Computed values

Q: What does RPBE//rev-vdW-DF2 give for the surface reaction AlF(ads) → Al(ads) + F(ads) on Mo(110)?
A: The activation barrier from the adsorbed reactant is 1.41 eV and the energy of the transition state relative to the gas-phase reactant is -0.88 eV.

Task: estimate the r2SCAN with spin–orbit coupling result for α-TiCr₂ (remark: not checked against measurements).
Answer: Fermi surface area summed over both spins 23.2 Å⁻², mean Fermi velocity 4.73 ×10⁵ m/s and density of states at the Fermi level 0.458 states/(eV atom)

Q: What does r2SCAN-D4//ωB97X-D3(BJ) give for the gas-phase dissociative ionization e⁻ + SiF2(OH) → SiF(OH)⁺ + F + 2 e⁻ (remark: not checked against measurements)?
A: The thermochemical threshold energy at 0 K is 14.36 eV.

Q: What does unimolecular rate theory on PBE0-D3(BJ) give for gaseous Ir(acac)3 (10 Pa in 100 Pa of N2, acac: acetylacetonate) (remark: the same calculation in ωB97M-V missed its lab check on main-group rates)?
A: The log10 of an upper bound on the total one-step unimolecular decomposition rate in s⁻¹ (100 °C) is -20.6, the log10 of an upper bound on the total one-step unimolecular decomposition rate in s⁻¹ (200 °C) is -11.5, the log10 of an upper bound on the total one-step unimolecular decomposition rate in s⁻¹ (300 °C) is -5.6, the log10 of an upper bound on the total one-step unimolecular decomposition rate in s⁻¹ (400 °C) is -1.4 and the temperature at which an upper bound on the total one-step unimolecular decomposition rate reaches 0.01 s⁻¹ is 385 °C.

Task: estimate the PBEsol + Boltzmann transport with a constant mean free path result for La₅RuPb₃ (P6₃/mcm) (structure optimized with r2SCAN) (remark: not checked against measurements).
Answer: transverse orbital magnetoresistance Δρ/ρ (averaged over three axes, with field times mean free path at 100 T nm) 4.4 %, transverse orbital magnetoresistance Δρ/ρ (averaged over three axes, with field times mean free path at 1000 T nm) 110 %, longitudinal orbital magnetoresistance Δρ/ρ (averaged over three axes, with field times mean free path at 100 T nm) 2.3 % and longitudinal orbital magnetoresistance Δρ/ρ (averaged over three axes, with field times mean free path at 1000 T nm) 34 %

Task: estimate the r2SCAN+rVV10 result for a 4-atom Mo cluster on bare monoclinic HfO2(-111) (lowest form found, unreacted with the surface) (remark: this method missed its lab check).
Answer: energy per atom relative to the bulk metal 2.58 eV, binding energy per atom against free atoms (positive if bound) 3.40 eV and energy to split into adsorbed clusters of 2 and 2 atoms 2.94 eV

Q: What does DFT-HSE06 give for V_O with 2 added H near the m-HfO₂(001)/a-SiO₂ interface (d = 0.5 Å from interface 2 into m-HfO₂) (remark: one site in one model; the passivant doesn't stay bonded at the defect; this method missed its lab check)?
A: The isotropic Si-29 hyperfine coupling of the atom with the most spin (charge state +3) is -1391.2 MHz.

Q: What does RPBE + transition-state theory with r2SCAN vibrations give for Al₂Y (Fd3̄m) (exactly stoichiometric) (remark: the same calculation in r2SCAN missed its lab check on diffusion in compounds; a lower path may exist)?
A: The Arrhenius activation energy at 300 °C of the net-transport (not tracer) diffusivity of Y is 2.17 eV, the log10 of the net-transport (not tracer) diffusivity of Y in cm²/s at 100 °C is -31.4, the log10 of the net-transport (not tracer) diffusivity of Y in cm²/s at 300 °C is -21.3 and the log10 of the net-transport (not tracer) diffusivity of Y in cm²/s at 400 °C is -18.5.

Task: estimate the optB88-vdW//rev-vdW-DF2 result for the conversion of surface-bound Me-amd and CH₃CH₂OH into surface-bound HMe-amd and CH₃CH₂O on iridium (111) (HMe-amd: N,N'-dimethylacetamidine, Me-amd: N,N'-dimethylacetamidinate) (remark: the same calculation in rev-vdW-DF2 missed its lab check; the top lies below the separated reactants or products).
Answer: activation barrier from the separately adsorbed reactants 0.31 eV

Q: What does r2SCAN with a full core hole give for an O atom (neighbours Zn at 2.00 Å (which has 4 O), In at 2.04 Å (5 O), Ga at 2.04 Å (5 O), In at 2.33 Å (5 O); 2.92 Å from the defect) at an O vacancy (charge 0; the missing O was bonded to 2 In and 2 Zn; nearest metals Zn at 1.7 Å, In at 1.9 Å, In at 2.1 Å, Zn at 2.6 Å and Zn at 3.2 Å) in amorphous InGaZnO4 (cooled at 270 K/ps) (1 eV broadening, energy scale calibrated to ZnO's measured peak) (remark: such values missed their lab check; a learned potential made the glass)?
A: The onset of the O K-edge absorption (where the cross-section reaches 0.25 Mb) is 530.94 eV, the centroid of the O K-edge absorption (over 528 to 548 eV) is 538.85 eV, the peak energy of the O K-edge absorption (1st of 4 peaks) is 533.9 eV, the peak energy of the O K-edge absorption (2nd of 4 peaks) is 535.3 eV, the peak energy of the O K-edge absorption (3rd of 4 peaks) is 540.6 eV and the peak energy of the O K-edge absorption (4th of 4 peaks) is 545.8 eV.

Task: estimate the LC-ωPBE-D3(BJ)/SMD//B3LYP-D4 with no outer waters and a literature proton hydration energy result for the aqueous half-reaction [SnCl2(OH)2(H2O)2] + 2 e⁻ ⇌ [SnCl2(OH)2]²⁻ + 2 H2O (remark: the same calculation in ωB97M-V/SMD missed its lab check; the method's mean absolute error on like measurements is 0.44 V).
Answer: standard reduction potential vs SHE -0.30 V

Q: What does r2SCAN with HSE06 band edges give for Ir on Ta's site in B-Ta2O5 (C2/c) (with the pure elements as reservoirs) (remark: not checked against measurements)?
A: The formation energy with Fermi level in mid gap is 9.02 eV and the most stable charge with Fermi level in mid gap is -1 e.

Q: What does r2SCAN+rVV10 give for a polar o-phase (Pca21) Hf₀.₅Zr₀.₅O₂ (111) film with 8 layers of metal ions and vacuum on both sides (P ∥ c, alt. Hf/Zr planes, O swapped for 2 F on both sides, 4× per side per 45 Å²) (remark: not checked against measurements)?
A: The spacing between cation layers 1 and 2 (counted from the polarization's positive face) is 3.154 Å, the spacing between cation layers 2 and 3 (counted from the polarization's positive face) is 2.953 Å, the spacing between cation layers 3 and 4 (counted from the polarization's positive face) is 2.962 Å, the spacing between cation layers 4 and 5 (counted from the polarization's positive face) is 2.964 Å, the spacing between cation layers 5 and 6 (counted from the polarization's positive face) is 2.968 Å and the spacing between cation layers 6 and 7 (counted from the polarization's positive face) is 2.984 Å.

Q: What does transition-state theory on optB88-vdW//r2SCAN+rVV10 give for butanethiol adsorbed on Cu(100), with half a layer of Cl in fourfold hollows (c(2×2)) (1.01 nm² cell, gas at 10 Pa) (remark: not checked against measurements)?
A: The log10 of the equilibrium fractional coverage by the intact molecule, ignoring reactions (250 °C) is -7.9.

Q: What does RPBE + harmonic transition-state theory on rescaled r2SCAN geometries and vibrations give for Hᵢ diffusion in RhSi (Pnma) (tunneling neglected, fastest direction, almost isotropic, at 1 bar H₂, assuming a dilute solution and no compound formation) (remark: not checked against measurements)?
A: The log10 of the permeability in atoms/(m s) (100 °C) is 3.5, the log10 of the permeability in atoms/(m s) (400 °C) is 10.5 and the log10 of the permeability in atoms/(m s) (800 °C) is 13.8.

Q: What does DFT-HSE06 give for interstitial O near the a-HfO₂/a-InGaZn₄O₇ interface (0.5 Å into the amorphous InGaZn4O7 from interface 1, bonded to 1 Ga + 1 Hf + 1 O at charge 0, bonded to 1 Ga + 1 Hf + 2 Zn at charge -2) (remark: one site in one model; the glass itself may hold the carrier; this method missed its lab check)?
A: The transition level above valence band of amorphous InGaZn4O7 (0/-2) is 1.96 eV, the transition level below conduction band of amorphous InGaZn4O7 (0/-2) is 0.51 eV, the transition level above valence band of amorphous HfO2 (0/-2) is 1.66 eV and the transition level below conduction band of amorphous HfO2 (0/-2) is 3.89 eV.

Q: What does r2SCAN+rVV10 give for the reaction Si-O + NH3 → Si-NH2 + H-O of one molecule with one Si-O bond in a-SiOₓ (x = 1.75, Si₄₀O₇₀ model) (state: pre-reaction complex, site: one bond selected for low TS energy, length: 1.63 Å, attacked Si neighbours: 4 O, leaving O neighbours: 2 Si, bond angle at leaving O: 137°) (remark: the glass is a bond-switching model)?
A: The distance from the attacked Si to the leaving O is 1.72 Å, the distance from the attacked Si to the molecule's N is 1.95 Å, the distance from the molecule's N to the transferred H is 1.02 Å and the distance from the leaving O to the transferred H is 2.39 Å.

Task: estimate the LC-ωPBE-D3(BJ)/SMD//B3LYP-D4 result for the hydrolytic cleavage of the Si–N bond in water, aided by H₃PO₄, at a Si(OH)-NH vertex of the otherwise H-capped Si₄(NH)₆ cage used to model silicon nitride (microsolvated by 3 extra waters, 1 mol/L etchant, associative route) (remark: this method missed its lab check).
Answer: Gibbs energy of the reactant complex relative to the separated reactants (25 °C) -22.4 kJ/mol, Gibbs energy of the first transition state relative to the separated reactants (Si-O forms, 25 °C) 1.7 kJ/mol, Gibbs energy of the first intermediate relative to the separated reactants (adduct, 25 °C) -43.0 kJ/mol, Gibbs energy of the second transition state relative to the separated reactants (H transfer, 25 °C) -26.3 kJ/mol, Gibbs energy of the second intermediate relative to the separated reactants (adduct, 25 °C) -50.5 kJ/mol and Gibbs energy of the third transition state relative to the separated reactants (Si-O forms, 25 °C) 1.8 kJ/mol

Q: What does DFT-r2SCAN give for an O atom (bonded to 2 Ga and 2 Zn at 1.87 to 2.11 Å) in amorphous oxide with a metal composition of In:Ga:Zn = 1:3:2 (pristine, quenched model 5) (remark: such values missed their lab check; a learned potential made the glass)?
A: The quadrupole coupling C_Q of ¹⁷O is -2.74 MHz and the field-gradient asymmetry η is 0.84.

Q: What does RPBE//rev-vdW-DF2 give for atomic F adsorbed on Si-terminated tetragonal MoSi2(112) (remark: the same calculation in rev-vdW-DF2 missed its lab check)?
A: The adsorption energy (negative if bound) is -5.22 eV and the formation energy (against HF(g) and H2(g)) is -1.54 eV.

Task: estimate the r2SCAN on HSE06 geometries result for a H–Mg defect pair (Hᵢ–Mg_{Si}) in β-Si₃N₄ (P6₃/m) (charge 0, spin 1/2, about Cs symmetry, nucleus: N with 2 Si at 1.73 to 1.74 Å and 1 Mg at 1.94 Å, with the most spin) (remark: in a test radical the isotropic part was over 25% off the all-electron value).
Answer: isotropic ¹⁴N hyperfine coupling a 40.9 MHz and axial ¹⁴N hyperfine coupling b (A∥ = a + 2b) 32.9 MHz

Task: estimate the transition-state theory on CCSD(T)//PBE0-D3(BJ) result for the gas-phase reaction SiH2(NEt2)2 + HF → SiHF(NEt2)2 + H2 (remark: not checked against measurements; the barrier from the reactants' complex may be much higher).
Answer: log10 of the rate per molecule in s⁻¹ under 100 Pa of the co-reactant (200 °C) -10.1, log10 of the rate per molecule in s⁻¹ under 100 Pa of the co-reactant (300 °C) -8.0 and log10 of the rate per molecule in s⁻¹ under 100 Pa of the co-reactant (400 °C) -6.6

Q: What does ωB97M-V/SMD//B3LYP-D4 give for Si–O bond cleavage in Si(OH)₂F-OSiH₃ (a cluster model of SiO₂) by aqueous NH₂OH attacking through its O atom (microsolvated by 3 extra waters, 1 mol/L etchant, associative route) (remark: this method missed its lab check)?
A: The Gibbs energy barrier at 25 °C (largest rise from the reactants or any minimum reached first) is 72.9 kJ/mol, the log10 of the Eyring rate per bond in s⁻¹ (25 °C, 1 mol/L of etchant) is 0.0 and the log10 of the second-order Eyring rate constant per bond in L mol⁻¹ s⁻¹ (25 °C, dilute limit) is 0.0.

Task: estimate the r2SCAN on HSE06 geometries result for O on C's site next to P on Si's site in 4H-SiC (P63mc) (4H polytype, charge +2, spin 1/2, on the hexagonal site of C and the quasi-cubic site of Si, about Cs symmetry, nucleus: C with 1 P at 1.78 Å and 3 Si at 1.91 to 1.93 Å, 1.78 Å from the atom with the most spin, mean of 3 alike) (remark: in a test radical the isotropic part was over 25% off the all-electron value).
Answer: isotropic ¹³C hyperfine coupling a 12.4 MHz and axial ¹³C hyperfine coupling b (A∥ = a + 2b) 6.82 MHz

Q: What does DFT-r2SCAN give for an O atom (bonded to 3 In and 1 Zn; 3.26 Å from the defect) at an O vacancy holding one H (charge +1; as H on metal; the missing O was bonded to 2 In and 2 Zn; nearest metals Zn at 1.9 Å, In at 2.0 Å, In at 2.2 Å, Zn at 2.4 Å and Zn at 3.0 Å) in amorphous oxide with a metal composition of In:Ga:Zn = 5:1:6 (remark: not checked against measurements; a learned potential made the glass; without the cell's charged background, about 0.2 eV higher per unit of positive charge; with the core hole its sign may differ)?
A: The initial-state O 1s binding-energy shift (relative to its element's mean in the defect-free film) is 0.44 eV and the initial-state O 1s binding-energy shift (relative to the same atom without the defect) is 0.07 eV.

Q: What does DFT-r2SCAN give for an O atom (bonded to 1 In and 2 Ga; 3.98 Å from the defect) at an O vacancy holding two H (charge 0; as two H on metals; the missing O was bonded to 2 In and 1 Ga; nearest metals Ga at 1.9 Å, In at 2.1 Å, In at 2.2 Å, Ga at 3.6 Å and In at 3.7 Å) in amorphous In-Ga oxide (In:Ga = 1:1) (remark: not checked against measurements; a learned potential made the glass; with the core hole its sign may differ)?
A: The initial-state O 1s binding-energy shift (relative to its element's mean in the defect-free film) is -0.11 eV and the initial-state O 1s binding-energy shift (relative to the same atom without the defect) is -0.12 eV.

Q: What does PBE0-D3(BJ) give for gaseous [GeF2]2?
A: The shortest Ge-F distance (centre to ligand) is 1.746 Å, the longest Ge-F distance (centre to ligand) is 1.976 Å, the intrinsic atomic orbital charge on the central Ge is 1.06 e, the Bader charge on the central Ge is 1.50 e and the distance between the two central atoms is 3.113 Å.

Q: What does r2SCAN ΔSCF give for a H–Al defect pair (Hᵢ–Al_{C}) in diamond (C) (charge 0, atom: Al with 1 H at 1.45 Å and 6 C at 1.72 to 2.34 Å, part of the defect) (remark: such values missed their lab check, which had only other elements)?
A: The core-level Al 2p binding-energy shift (relative to Al on C's site at charge -1) is 2.42 eV, the initial-state part of the Al 2p shift (relative to Al on C's site at charge -1) is 2.37 eV and the final-state (screening) part of the Al 2p shift (relative to Al on C's site at charge -1) is 0.05 eV.

Task: estimate the DFT (LDA) result for rutile TiO2 with 2 Al for Ti and 1 O vacancy in 8 formula units (lowest arrangement found, (110) film at +1% biaxial strain, space group Cm, the ideal rutile cell's axes a ≤ b) (remark: not checked against measurements; undoped rutile TiO2 comes out much too soft; includes local shifts around the defects).
Answer: mean polar displacement of Ti along a 0.026 Å, mean polar displacement of Ti along b 0.026 Å and mean polar displacement of Ti along c 0.053 Å

Q: What does r2SCAN + Boltzmann transport with a constant relaxation time give for CaIr₃Si₇ (R3̄c) (structure optimized with r2SCAN) (remark: this method missed its lab check on Hall coefficients for a constant mean free path)?
A: The ordinary weak-field Hall coefficient at 295 K (negative if electron-like) (field along a) is 4.61 ×10⁻¹⁰ m³/C, the ordinary weak-field Hall coefficient at 295 K (negative if electron-like) (field along c) is 8.14 ×10⁻¹⁰ m³/C and the ordinary weak-field Hall coefficient at 295 K (negative if electron-like) (averaged over directions) is 5.79 ×10⁻¹⁰ m³/C.

Task: estimate the PBE0-D3(BJ) result for the gas-phase reaction RuCp(allyl)(CO) + NH3 → RuCp(NH2)(CO) + propene (remark: not checked against measurements; the saddle lies below the separated products; the barrier from the reactants' complex may be much higher).
Answer: activation enthalpy at 298 K (one step, from separated reactants) 88.9 kJ/mol and activation entropy at 298 K and 1 bar (one step, from separated reactants) -149 J/(mol K)

Task: estimate the rev-vdW-DF2//r2SCAN+rVV10 result for the reaction 1/2 H2(g) → H(surface) on H-covered Si(100) at 10.2 H atoms/nm², starting from the clean p(2×2) buckled-dimer surface (A = 1.18 nm² per surface cell) (remark: r2SCAN+rVV10 missed its lab check on metals; a rebuilt layer, which a real surface needn't reach).
Answer: mean reaction energy (from zero up to this coverage) -0.67 eV and mean reaction energy (from 8.5 per nm² up to this coverage) -0.12 eV